Crystal & Symmetry & Case & Theory & Remark & Magnetic moment [μB per atom] \\
\hline
NpS$_2$ & P4/nmm & - & PBEsol & - & 1.19 \\
Sc$_2$VAlO$_6$ & R3 & - & mBEEF & - & 0.20 \\
α-titanium(III) chloride & - & - & LDA & - & 0.25 \\
FeAl (iron monoaluminide) & Pm$\bar{3}$m & uniaxial strain ∥ [110]: +2% & r²SCAN+SOC & doubtful: the run may have ended in a false, metastable or unconverged electronic or spin state & 0.82 \\
MgMoF$_6$ & P$\bar{3}$1c & biaxially strained by +0.8% in the (0001) plane & HSE12s & - & 0.25 \\
ScTi$_2$MnO$_6$ & R3 & - & MS0 & - & 0.60 \\
Mg$_2$GdCu & I4/mmm & - & HSE06 & - & 0.00 \\
TiFePb$_2$O$_6$ & Fm$\bar{3}$m & - & HSEsol & - & 0.20 \\
MgTaCo$_2$ & Fm$\bar{3}$m & at the lattice parameters of MgZrCo$_2$ & r²SCAN+SOC & - & 0.26 \\
LiFeI$_4$ & P2/m & collinear AFM, moments changing sign from one (010) plane to the next & r²SCAN+rVV10 & - & 0.00 \\
Gd2CrO6 & I-42m & - & PBEsol & - & 1.56 \\
Mn3Si & P63/mmc & on the lattice of Mn3Ge & HSE06 & - & 2.47 \\
MoS$_2$ (molybdenum(IV) sulfide) & Pa$\bar{3}$ & P = 2 GPa & WC & - & 0.57 \\
Zn7CuO8 & P4/mmm & - & LDA & - & 0.00 \\
MnS & P42/mnm & at 2.5 GPa & HSE06 & - & 0.00 \\
Mn2GeCl6 & C2/m & spins 90° spiral & LDA & - & 0.00 \\